Simulation summary

According to r²SCAN, Ag-site Cd (Cd$_{Ag}$) in YRhAuAg in Pmmm (1 in 8) has a substitution energy E$_{sub}$ of 0.24 eV.